Simulation summary

[DFT (r2SCAN)] Mg2CuGaS4 in I-42m, As substituting for S, 1 in 16: unit cell dimension a = 5.503 Å, c-axis lattice parameter = 11.02 Å, average distance from the dopant site to its 4 nearest neighbors = 2.461 Å, relative change in mean atomic volume = 1.220 %
[SCAN+rVV10] monoclinic Cd4ZnSeTe4 in Cm, neutral Te vacancy (site 2 of 4), 30-atom cell, from the pure elements (remark: doubtful: it includes the strain energy of another functional's geometry): formation energy E_f = 2.81 eV
[PET-OMAD-S (machine-learned potential)] trigonal CdZn2S3 (cadmium zinc sulfide) in P31m, (10-10) surface, 5.8 Å film: surface formation energy = 0.44 J m-2
[DFT-PBEsol] tetragonal Zn2GeSiP4 in I-4, B on the Si site, 1 in 4: ΔE_sub = 1.16 eV